Relaxed structures from a DFT study of a free-standing (100) film of 2 cation layers cut from non-polar orthorhombic (Pbcn) ZrO2; indexed on a 5.0 × 5.6 × 5.2 Å cell, bare

They can include metastable forms, forms that only their symmetry keeps from distorting, and reference structures, such as a clean host or a free molecule. Many lattices were held, and may come from another functional. Learned potentials proposed many of the starting structures, and made any amorphous part.

A film (8 O and 4 Zr atoms), relaxed in r2SCAN+rVV10:
12
Lattice="5.183 0 0 0 5.615 0 0 0 18.1" pbc="T T F"
O 0.134 0.298 6.997
O 2.726 5.295 6.997
Zr 3.793 0.953 8.041
Zr 1.202 4.641 8.041
O 2.428 2.748 8.585
O 5.019 2.845 8.584
O 5.02 0.038 9.515
O 2.428 5.556 9.515
Zr 1.202 1.833 10.06
Zr 3.793 3.761 10.059
O 2.726 2.487 11.103
O 0.134 3.106 11.103

A film (8 O and 4 Zr atoms), relaxed in r2SCAN+rVV10:
12
Lattice="5.183 0 0 0 5.615 0 0 0 18.6" pbc="T T F"
O 2.151 3.279 6.986
O 4.773 0.232 7.435
Zr 3.337 1.979 7.84
Zr 0.91 4.609 8.179
O 2.198 0.542 8.615
O 4.954 2.836 8.859
O 2.455 3.1 9.515
O 0.283 5.109 10.206
Zr 1.519 1.392 10.488
Zr 4.201 3.465 10.655
O 3.174 1.528 11.366
O 0.413 2.575 11.614

A film (8 O and 4 Zr atoms), relaxed in r2SCAN+rVV10:
12
Lattice="5.183 0 0 0 5.615 0 0 0 18.2" pbc="T T F"
O 5.152 0.631 7.024
O 2.56 3.439 7.024
Zr 3.987 1.938 7.803
Zr 1.395 4.745 7.803
O 2.289 1.013 8.44
O 4.88 3.821 8.44
O 4.88 1.773 9.761
O 2.288 4.58 9.761
Zr 1.394 0.847 10.398
Zr 3.986 3.655 10.398
O 2.56 2.155 11.176
O 5.151 4.962 11.176
